Calculations on the (11-20) surface of FeCo6Pd [P3m1] (3.8 Å film) with r2SCAN meta-GGA yield a work function of 4.43 eV.
With HSEsol, we obtain for a (100) slab of Ba4LaO5 [I4] (film 8.5 angstroms in thickness) a work function of 2.42 eV.
With DFT (PBEsol), we obtain for a (110) slab of Sc4AgZn5 [P4/mmm] (film 6.9 angstroms in thickness) a work function of 3.95 eV.
Calculations on a (101) slab of WNi3Zn2 [P4/mmm] (film 5.1 angstroms in thickness) with r2SCAN+SOC yield a work function of 4.37 eV.